TiGaBr6 in R-3 by DFT (PBEsol) → incompressibility 26 GPa
Ir₇Zn in Fm-3m by HSE06 hybrid DFT → incompressibility 352 GPa
LiBa2O6Br in Fm-3m by DFT (PBEsol) → incompressibility 91 GPa
Mn₂FeSn₃ in Cmmm by PET-OMat-S (machine-learned potential) → incompressibility 75 GPa
Zn₂In₂N₂SO in Pm by SevenNet-l3i5 (machine-learned potential) → incompressibility 97 GPa
Ir₂Pt₇ in P-31m by r2SCAN meta-GGA → incompressibility 294 GPa
K2PdO2 in Immm by r2SCAN meta-GGA → incompressibility 64 GPa
MgZrN₂ in P3m1 by PET-MAD-S 1.6 (machine-learned potential) → incompressibility 164 GPa
CoRhAs₂ in Pmc2₁ by DFT (PBEsol) → incompressibility 180 GPa
ordered Hf₀.₅Ti₁.₅N in P4mm by DFT (PBEsol) → incompressibility 198 GPa
RhAl2 in Fm-3m by DFT (PBEsol) → incompressibility 134 GPa
RhCo₂Ni₂Al₅ in P4/mmm by r2SCAN meta-GGA → incompressibility 192 GPa
BaCuZnAl in R3m by SevenNet-0 (machine-learned potential) → incompressibility 42 GPa
MoPtAu in Cmmm, keeping the MoPdPt lattice by HSE06 hybrid DFT → incompressibility 316 GPa
Ir₂PtNi in Pmm2 by DFT (PBEsol) → incompressibility 319 GPa
Fe5Ir4 in I4/mmm by DFT (PBEsol) (remark: not the ground state) → incompressibility 241 GPa
Mn₃FePt₂Ni₆ in Pmm2 by MACE-MPA-0 (machine-learned potential) → incompressibility 176 GPa
SnSi5 in P3m1 by PET-OMat-S (machine-learned potential) → incompressibility 74 GPa
Cs2PdO2 in Immm by r2SCAN meta-GGA → incompressibility 57 GPa
Rb₄ZnCdGeSn in Cm by MACE-MPA-0 (machine-learned potential) → incompressibility 11 GPa
Fe9Co2Ni in P4/mmm by DFT (PBEsol) → incompressibility 210 GPa
ordered Zr₂In₀.₅Ga₀.₅ in C2/m by SevenNet-0 (machine-learned potential) (remark: doubtful: it relaxed to a cell whose proportions differ from the given one's by over 8%) → incompressibility 108 GPa
WPt₅ in P4/mmm, keeping the CrPt₅ lattice by DFT (PBEsol) → incompressibility 375 GPa
Sr₂CN₂F₂ in P-3m1 by PET-MAD-S 1.6 (machine-learned potential) → incompressibility 69 GPa